DFT results

At the r2SCAN level, Mn3 Ni1 (Pmmn, #59) shows an avg. Bader charge (Mn) of 0.26 e and an avg. Bader charge (Ni) of -0.78 e.